Crystal & Space group & Case & Functional & Remark & Result & experimental value \\
\hline
IrAgS4 & P2/m & - & DFT (r2SCAN) & - & VRH shear modulus G 45.05 GPa; E$_{Hill}$ 109.7 GPa; Hill-averaged Poisson ratio 0.218; polycrystalline longitudinal sound velocity 4.459 km s⁻¹; polycrystalline shear wave velocity 2.678 km s⁻¹ & - \\
Al$_5$InP$_2$As$_4$ & P3m1 & +1% uniaxial strain along [1-100] & TM & - & theoretical bandgap energy 0.7 eV & - \\
MgAl$_2$TiO$_6$ & P$\bar{3}$m1 & on the lattice of MgAl2ZrO6 & hybrid DFT (HSE06) & - & theoretical direct band gap 1.428 eV & - \\
211 MAX phase Ta$_2$AlC & - & - & DFT-PBEsol & - & elastic stiffness coefficient c$_{33}$ 343.2 GPa; elastic stiffness coefficient c$_{44}$ 162.7 GPa; Hill-averaged Poisson ratio 0.238; polycrystalline longitudinal sound velocity 5.693 km s⁻¹; polycrystalline shear wave velocity 3.339 km s⁻¹; Θ$_D$ (elastic) 456.1 K & Poisson's ratio 0.2 (211 MAX phase), longitudinal speed of sound 5350 m/s (211 MAX phase), transverse speed of sound 3250 m/s (211 MAX phase), Debye temperature 326 K (211 MAX phase, calorimetric) \\
C6Cl4S4 & P21/c & - & HSE06+D3(BJ) & - & volume 20 Å³ per atom & - \\
CaGa$_4$O$_7$ & C2/c & +3% shear strain between [100] and [010] & MS-B86bl & doubtful: the cell may not be fully relaxed & theoretical bandgap energy 3.1 eV & - \\
CoAg$_3$Al$_3$ & R3m & - & EAM (force field) & - & elastic stiffness coefficient c$_{44}$ 31.40 GPa; Hill-averaged Poisson ratio 0.351; polycrystalline longitudinal sound velocity 4.806 km s⁻¹; polycrystalline shear wave velocity 2.304 km s⁻¹; Θ$_D$ (elastic) 306.4 K & - \\
Zr2Rh & I4/mmm & - & DFT-PBEsol & - & E$_{form}$ -0.6 eV per atom & - \\